α-cristobalite SiO2(101) surface with 4.9 single silanol groups per nm², C atom (in a molecule with no bond to the surface; bonded to 2 H, O and C; one of 4 alike) of intact adsorbed Si(OEt)4, coverage 0.61 per nm² by PBEsol ΔSCF on r2SCAN+rVV10 geometries (remark: its lab check passed, but had no case like this) -> C 1s core-electron binding energy (CEBE) from the adsorbate-free substrate's vacuum level on a scale anchored to one measured line 292.40 eV